First-principles data

crystal; theory; remark; segregation energy from the same defect in bulk CuAl2 (negative if bound) [eV]
diffusion of the interstitial O along the Σ5 (310)[001] symmetric tilt grain boundary in θ-CuAl2; DFT (PBEsol); not checked against measurements; -0.17